Computed values

## Li5Hg4Pb (P4/mmm)
r2SCAN meta-GGA results
ε2 at 3 eV excluding the intraband (Drude) term: 3.9
ε2 at 5 eV excluding the intraband (Drude) term: 2.2

## monoclinic SrAu₂(SO₄)₄ (No. 12)
r2SCAN shifted to the HSE06 gap results
refractive index for 589 nm light polarised at an angle of 21° to the a-axis: 1.66
refractive index at 589 nm at 43° to the c axis: 1.91
b-axis refractive index at 589 nm: 1.99

## CaB2TeO6 (R-3)
r2SCAN meta-GGA results
electron eff. mass (ab plane): 0.94 m_0
effective electron mass in the c direction: 1.9 m_0

## orthorhombic Y₃Rh₂Si₃ (No. 63)
r2SCAN meta-GGA results
E_f: -1.06 eV atom⁻¹

## orthorhombic Hf₅TaFe₆ (No. 65)
r2SCAN meta-GGA results
tantalum electric field gradient (Vzz): 3.35 ×10²¹ V/m²
tantalum electric field gradient (EFG) asymmetry parameter: 0.50
magnitude of e²qQ/h at the Ta site: 257 MHz
highest ν_NQR(Ta): 53.6 MHz

## monoclinic Cu₂ZnSiTe₂S₂ (No. 5)
r2SCAN meta-GGA results
splitting of the top two valence bands: 0.01 eV

## trigonal SrZn₂Bi₂ (No. 164)
r2SCAN+rVV10 results
average Bader volume of Sr: 21.0 Å³
average Bader volume of Zn: 19.4 Å³
average Bader volume of Bi: 41.8 Å³

## tetragonal Ta₂Ru₃Ge (No. 123)
r2SCAN meta-GGA results
Drude plasma energy ħΩ_p: 4.54 eV
rms electron group velocity at EF: 4.41 ×10⁵ m/s
electrical resistivity times electron MFP: 11.8 ×10⁻¹⁶ Ω m²
ωp,min: 2.18 eV
largest principal plasma frequency: 5.34 eV
ρλ along the most favorable axis: 8.94 ×10⁻¹⁶ Ω m²

## monoclinic Sc₂Pt₂In₃Al (No. 8)
r2SCAN meta-GGA results
lightness (L*): 77
CIE a*: 2
color parameter b*: 2
C* (CIELAB color): 3

## monoclinic LiYGe₂O₆ (No. 15)
r2SCAN with spin–orbit coupling results
r2SCAN-calculated gap including spin-orbit effects: 4.43 eV

## Ni3Ir (Pmm2)
r2SCAN meta-GGA results
ε2 at 3 eV excluding the intraband (Drude) term: 15
ε2 at 5 eV excluding the intraband (Drude) term: 5.2

## triclinic C₁₁H₇ClO₃ (No. 2)
r2SCAN+rVV10 results
average Bader volume of C: 9.0 Å³
average Bader volume of H: 5.9 Å³
average Bader volume of O: 16.9 Å³
average Bader volume of Cl: 27.8 Å³

## cubic MgPd₂Sn (No. 225)
r2SCAN meta-GGA results
remark: metallic, and in good metals electrons carry most of the heat
K/μ: 3.06
compressional wave velocity: 4.53 km s⁻¹
transverse speed of sound: 2.16 km s⁻¹
Debye velocity: 2.43 km s⁻¹
Debye temperature: 283 K
κ_min: 0.75 W/(m K)

## triclinic RbCu₂SnF₈ (No. 2)
r2SCAN+U results
volume: 15.6 Å³ per atom

## cubic CaYCuZn (No. 216)
r2SCAN meta-GGA results
average Bader volume of Ca: 14.0 Å³
average Bader volume of Y: 18.3 Å³
average Bader volume of Cu: 27.6 Å³
average Bader volume of Zn: 28.4 Å³

## orthorhombic IrCuGa₂ (No. 67)
r2SCAN meta-GGA results
ε2 at 3 eV excluding the intraband (Drude) term: 22
ε2 at 5 eV excluding the intraband (Drude) term: 12